DFT results

Task: estimate the BEEF-vdW result for the (110) facet of CrIrAl2 (space group #225) (4.2 Å thin film).
Answer: average DOS within approximately ±0.2 eV of the Fermi level 0.597 states/eV per atom, spin polarization P close to the Fermi level 10.73 % and largest local spin magnetic moment μ_spin 3.448 μB

Q: What does DFT-PBEsol give for the (110) facet of Zr8Sn (space group #139) (20.4 Å thin film)?
A: The average DOS within approximately ±0.2 eV of the Fermi level is 1.356 states/eV per atom.

Q: What does DFT-HSE06 give for the (110) facet of TaMo (space group #47) (11.7 Å thin film)?
A: The average DOS within approximately ±0.2 eV of the Fermi level is 0.530 states/eV per atom.

Q: What does DFT-PBEsol give for ZrTiPdIn (space group #99)?
A: The average DOS within approximately ±0.2 eV of the Fermi level is 0.990 states/eV per atom, the avg. Fermi velocity vF is 2.782 10⁵ m/s, the polycrystalline shear modulus in the Voigt-Reuss-Hill approximation is 45.34 GPa, the E_VRH is 121.1 GPa, the elastic constant C11 is 155.2 GPa and the elastic constant C12 is 88.85 GPa.